Calculated properties

* C6H11N2O4P (space group No. 20): r²SCAN+rVV10 effective mass of electrons 5.70 m_0